DFT results

compound & space group & functional & remark & ΔEf [eV/atom] \\
\hline
TaZrCN & No. 160 & revTPSS & doubtful: it includes the strain energy of another functional's geometry & -1.2 \\
Ga2NSb & P3m1 & revPBE+D3(BJ) & - & 0.2 \\
Sn2Ge3Si7 & Cm & SevenNet-l3i5 (machine-learned potential) & - & 0.1 \\
GdNiAl3 & No. 107 & GGA-PBEsol & - & -0.6 \\
GaAl2N3 & No. 156 & GGA-PBE & - & -1.1 \\
ordered Cd0.25Zn0.75S & No. 38 & PW91 & - & -0.7 \\
Li6S2HI & No. 5 & PET-OMat-S+D3(BJ) (machine-learned potential) & - & -1.1 \\
CoPtNi6 & No. 25 & GGA-PBEsol & - & 0.0 \\